Simulation summary

formula, system, theory, remark, energy relative to the antipolar Pbca phase [meV per formula unit]
Si-doped Pbcn Hf0.5Zr0.5O2 (12.5 cat.% Si), "σ = 0, single SQS configuration, Hf14Zr14Si4O64", PBEsol, not checked against measurements, -71.0
tetragonal HfO2 (P42/nmc) with Si on 12.5% of cation sites in a layer-by-layer filling of adjacent cation planes normal to the polar phase's c axis, "supercell of Hf28Si4O64, σ_ij = 0 for all components", HSE06 on r2SCAN+rVV10 geometries, "the same calculation in r2SCAN+rVV10 missed its lab check; the tetragonal cell is distorted, and is tetragonal only on average", -140.1
"tetragonal (P42/nmc) ZrO2 with Ge on 12.5% of the cation sites, with the dopants filling adjacent cation planes in turn, normal to the polar phase's c axis", "stress-free, Zr28Ge4O64 cell", r2SCAN, the same calculation in r2SCAN+rVV10 missed its lab check, -124.8
"tetragonal Hf0.5Zr0.5O2:Ce (P42/nmc, Ce at 37.5% of cations)", "σ = 0, single SQS configuration, Ce12Hf10Zr10O64", r2SCAN, the same calculation in r2SCAN+rVV10 missed its lab check; the tetragonal cell has distorted in this method, -20.8